Simulation summary

compound & space group & theory & result \\
\hline
tetragonal LaCu$_{5}$F$_{8}$ & I-4m2 & r2SCAN meta-GGA & ΔE$_{f}$ -2.02 eV atom⁻¹ \\
rhombohedral CaPbF$_{6}$ & R-3 & TPSS & average electron effective mass 0.65 m0 \\